Calculated properties

rVV10 gives HfS2 (space group C2/m) a volume per atom of 23.0 Å³/atom.
GGA-PBEsol predicts that OsSi4P4 (space group P1) (uniaxial strain ε = -1.5% along [010]) (remark: without LO-TO splitting) has a highest optical phonon frequency at Γ of 526 cm-1.
r²SCAN predicts that PbMg2SiPAs3 (space group P1) has an electron band mass of 0.34 m0.
r²SCAN predicts that BaSrYAsO6 (space group F-43m) has a frequency of the lowest Γ-point optical mode (negative values denote imaginary frequencies) of 42.18 cm-1, a mean electronic dielectric constant ε∞ of 3.972, a zero-frequency electronic refractive index (directional average) of 1.993 and a ne − no of 0.000.